HfSi4C4Sn [Cm, No. 8] / GAM / ΔHf 0.43 eV per atom
BaFeSeO6 [P312, No. 149] / LDA (remark: doubtful: it includes the strain energy of another functional's geometry) / ΔHf -1.76 eV per atom
Sr2NaAuO4 [P4/mmm, No. 123] / MS2 (remark: doubtful: it includes the strain energy of another functional's geometry) / ΔHf -1.80 eV per atom
ZnAl2B6 [P6/mmm], on the lattice of MgAl2B6 / WC / theoretical VBM–CBM gap 0.00 eV
HfSeCl2 [R3m, No. 160] / LDA / softest optical mode frequency at q = 0 (negative if unstable) 117.4 cm-1
Ca2Au5Al2 [P4/mmm, No. 123] / PET-OMAD-S (machine-learned potential) / V/N 19.9 Å³ per atom
InSnS [R-3m, No. 166] / r2SCAN+D3(BJ) / ρ 5.037 g/cc / mean nearest-neighbour (NN) spacing 2.640 Å / cell length a 4.231 Å / cell length c 33.88 Å / avg. NN distance at the S site (3 neighbors) 2.599 Å
Ni3Fe2Co2 [Imm2] / PBEsol / ΔHf -0.02 eV per atom
C4H3N3 [Pc], +3% uniaxial strain along [001] / r2SCAN+D3(BJ) / energy relative to the unstrained structure 1.374 meV per atom / uniaxial stress (+ tensile, − compressive) 1.338 GPa
P4Te3 [R-3m, No. 166] / r2SCAN+D3(BJ) / near-Fermi-level density of states (DOS, window half-width ≈ 0.4 eV) 0.221 states/eV per atom
RhAgCuAl5 [P3m1] / OFR2 / near-Fermi-level density of states (DOS, window half-width ≈ 0.2 eV) 0.328 states/eV per atom
CsTaCl3 [P63/mmc, No. 194] / mBEEF / theoretical VBM–CBM gap 0.00 eV
NbPd2 [Immm, No. 71], uniaxial strain ∥ [100]: +3%, transverse dimensions constant / r2SCAN+D3(BJ)-ATM+SOC / theoretical VBM–CBM gap 0.00 eV
MgV2O4 [R3m, No. 160] / PET-OMat-S (machine-learned potential) (remark: not the ground state) / softest optical mode frequency at q = 0 (negative if unstable) 158.4 cm-1
K5HF4 [R-3m, No. 166] / HSE06 / V/N 20.0 Å³ per atom
ZrCuAl [Imma, No. 74] / PBEsol / Debye temperature from elastic wave velocities 441.6 K
BaMg2AgSi [I4mm, No. 107], +1% equibiaxial strain in (001) / PBEsol / V/N 24.6 Å³ per atom
ScAg2BiS4 [P2/m, No. 10] / PBE0 / energy at which optical absorption first reaches 10 per micrometre 3.378 eV / spectral reflectance at 589 nm 27.58 % / index of refraction at 589 nm 3.212 / Im(ñ) at 589 nm 0.000 / index of refraction at 193 nm 1.684 / Im(ñ) at 193 nm 2.604
Al2Ti2O7 [C2/c, No. 15], +0.75% strain applied along the [001] axis / PET-OMAD-S (machine-learned potential) / V/N 11.9 Å³ per atom
VMnAl2 [P4/mmm, No. 123], +3% equibiaxial strain in (001) / LDA / V/N 13.0 Å³ per atom
ZrMnZn3Hg [R3m, No. 160], +0.8% strain applied along the [0001] axis / r2SCAN / near-Fermi-level density of states (DOS, window half-width ≈ 0.2 eV) 0.598 states/eV per atom / electron spin polarization in an energy window around EF -24.82 % / largest local magnetic moment (spin contribution) 3.823 μB
Mg6Si2NF [Fm-3m, No. 225], -0.8% equibiaxial strain in (111) / B3LYP / V/N 15.5 Å³ per atom
ZnSnCl6 [P-3, No. 147] / r2SCAN / ΔE relative to the R-3 configuration 2.736 meV per atom
Sr2ZrTaO6 [Fm-3m, No. 225], -1.5% strain applied along the [110] axis / PBEsol / near-Fermi-level density of states (DOS, window half-width ≈ 0.2 eV) 0.190 states/eV per atom / energy relative to the unstrained structure 1.692 meV per atom / uniaxial stress (+ tensile, − compressive) -2.652 GPa
MnCo5Ga2 [I4/mmm, No. 139] / MACE-MPA-0 (machine-learned potential) / ΔHf -0.12 eV per atom
Fr2PdF5 [P4/mmm, No. 123], -1% equibiaxial strain in (001) / r2SCAN / strain along the (001) plane normal 0.347 %
BaVSe3 [Pm-3m, No. 221] / PBEsol / ΔHf -1.09 eV per atom
Nb3Ni4 [I4/mmm, No. 139] / SOGGA / near-Fermi-level density of states (DOS, window half-width ≈ 0.2 eV) 0.690 states/eV per atom
Zr2Fe8SiGe3 [Amm2, No. 38], spins antiparallel between neighbouring (100) planes / HSE06 / net magnetization 0.00 Bohr magnetons per atom
Ba2TeSe2 [I4/mmm, No. 139] / RPA@r2SCAN / ΔHf -1.85 eV per atom
Al2CS [R-3m] / PBEsol / V/N 12.0 Å³ per atom
KCuC2 [P4/mmm, No. 123] / PBEsol / reciprocal of the direction-averaged inverse hole effective mass 1.030 mₑ / shear modulus (VRH average) 17.69 GPa / VRH Young's modulus 45.59 GPa / C11 30.49 GPa / C12 14.82 GPa